DFT results

## HfZrSnSe₆ [P3m1], at 0.5 GPa
optB88-vdW results
mean density of states in a window of roughly ±0.2 eV centred on E_F: 0.396 states/eV per atom